Computed values

orthorhombic CaS3 (#41)
functional: PBEsol
direction-averaged hole mass mh (harmonic mean): 0.607 m0

Zn2LaSi2 (P4/mmm)
functional: PBEsol
electrical resistivity at 300 K: 15 μΩ-cm

orthorhombic Ga3AlNAs3 (#38)
functional: HSE06
theoretical E_gap: 0.0 eV

monoclinic MgPb2SnSe4 (#12), 2 GPa
functional: LDA
atomic volume: 24 Å^3/atom

rhombohedral In3GaSe2S2 (#160)
functional: rVV10
remark: doubtful: the gap is so narrow that the bands may be inverted
direction-averaged hole mass mh (harmonic mean): 0.187 m0

In3Al2P2As3 (R3m), +1% biaxial strain in the (0001) plane, other dimensions held
functional: B3LYP
theoretical E_gap: 1.1 eV

monoclinic Hf2ZrTe5Se (#8)
functional: rVV10
E_f: -0.9 eV/atom

ZnLaYAl (F-43m)
functional: HISS
remark: without LO-TO splitting
top zone-centre optical mode: 226 1/cm

rhombohedral V3Mo3Si2 (#155)
functional: PBEsol
electrical resistivity at 300 K: 37 μΩ-cm

triclinic GaAlSTeSe (#1)
functional: PBEsol+D3
atomic volume: 25 Å^3/atom

Li2SiS3 (Cmc21)
functional: LDA
theoretical direct gap Eg,dir: 3.110 eV

orthorhombic Al3NP2 (#44), 5 GPa
functional: vdW-DF2
theoretical direct gap Eg,dir: 0.883 eV

Mg2ScNbO6 (C2/m)
functional: HISS
theoretical E_gap: 5.0 eV

MgCd2AsClI2 (Pm)
functional: r2SCAN
electron effective mass m*: 0.24 m0

trigonal Pt3Ag2 (#164)
functional: LDA
mean density of states in a window of roughly ±0.2 eV centred on EF: 0.825 states/eV per atom

monoclinic RuAl (#10)
functional: SG4
mean density of states in a window of roughly ±0.4 eV centred on EF: 0.771 states/eV per atom

hexagonal Cs3BO3 (#176)
functional: PBEsol
incompressibility: 10 GPa

rhombohedral MgLa2SiO6 (#148)
functional: r2SCAN
remark: without LO-TO splitting
top zone-centre optical mode: 772 1/cm

trigonal In6NP4As (#156)
functional: PET-OMat-S (machine-learned potential)
c44: 25.72 GPa
νH: 0.290
Vickers hardness predicted by an empirical model: 4.398 GPa
longitudinal acoustic velocity (polycrystalline average): 4.461 km s⁻¹
speed of sound (shear waves, polycrystal): 2.424 km s⁻¹
Debye temperature from elastic wave velocities: 274.7 K

triclinic BeZnPb2Sb3P (#1)
functional: optB86b-vdW
mean density of states in a window of roughly ±0.2 eV centred on EF: 0.140 states/eV per atom

tetragonal Lu3Ni2O6 (#139), at the lattice parameters of La3Ni2O6
functional: PBEsol+SOC
mean density of states in a window of roughly ±0.4 eV centred on EF: 0.396 states/eV per atom
largest magnitude of the atomic orbital moment μL: 0.025 μ_B

monoclinic BeCu2GeSeS3 (#8)
functional: PET-OMAD-S (machine-learned potential)
atomic volume: 18 Å^3/atom

tetragonal Cd4SSe2Te (#82)
functional: PET-OMat-S (machine-learned potential)
c44: 21.07 GPa
highest zone-center phonon frequency of the computed cell: 236.8 1/cm
νH: 0.348
longitudinal acoustic velocity (polycrystalline average): 3.490 km s⁻¹
speed of sound (shear waves, polycrystal): 1.685 km s⁻¹
Debye temperature from elastic wave velocities: 180.6 K

monoclinic LuH2Se2Cl (#11)
functional: HSE06
E_f: -1.1 eV/atom

tetragonal Ta3NbW2 (#123)
functional: optB88-vdW
atomic volume: 17 Å^3/atom

tetragonal V2Ni4Al3Ga3 (#139)
functional: r2SCAN+rVV10
E_f: -0.4 eV/atom

orthorhombic YRhPt (#74)
functional: HSE12s
theoretical E_gap: 0.0 eV

monoclinic Ca2In3GaTe8 (#6), biaxially strained by +3.6% in the (010) plane
functional: PBEsol
lowest q = 0 optical phonon frequency ν_opt (minus sign if imaginary): 20.97 1/cm

BaMg2P2O8 (R-3)
functional: HSE06+BSE
Eb^exc of the direct-exciton ground state: 0.790 eV
refractive index n at 589 nm with electron-hole interaction: 1.726

tetragonal AgIn4AlSe8 (#111)
functional: PET-OMAD-S (machine-learned potential)
atomic volume: 27 Å^3/atom

tetragonal BaPbNb2N2O4 (#107)
functional: r2SCAN
remark: doubtful
electron effective mass m*: 0.62 m0

monoclinic GeTiO4 (#14)
functional: r2SCAN
remark: without LO-TO splitting
top zone-centre optical mode: 822 1/cm